compound & system & method & closest H···F hydrogen-bonding contact, adsorbate O-H as donor [Å] & largest O-H bond length change upon adsorption [Å] \\
\hline
H2O adsorbed on α-quartz SiO2(0001) with 9.7 F per nm² & coverage 0.70 per nm², intact & r2SCAN+rVV10 & 2.01 & 0.002 \\